Q: What does DFT-LDA give for Al$_{2}$InGaTe$_{2}$Se$_{2}$ [C2] (remark: doubtful: it includes the strain energy of another functional's geometry)?
A: The In$_{3}$GaTe$_{2}$Se$_{2}$–Al$_{3}$GaTe$_{2}$Se$_{2}$ mixing energy (C2 endmembers as reference) is -53.10 meV per atom.

Q: What does r2SCAN meta-GGA give for AlIn$_{2}$GaTe$_{2}$Se$_{2}$ [C2] (remark: doubtful: it includes the strain energy of another functional's geometry)?
A: The In$_{3}$GaTe$_{2}$Se$_{2}$–Al$_{3}$GaTe$_{2}$Se$_{2}$ mixing energy (C2 endmembers as reference) is 66.45 meV per atom.